{"compound": "rhombohedral Cd3HgSeTe3", "space_group": "R3m, rhombohedral", "method": "PET-OMAD-S (machine-learned potential)", "elastic constant C44 [GPa]": 11.58, "Voigt-Reuss-Hill Poisson ratio ν_VRH": 0.353, "polycrystalline longitudinal sound velocity [km/s]": 3.087, "S-wave velocity of the polycrystalline material [km/s]": 1.471, "Debye temperature derived from elastic moduli [K]": 153.9}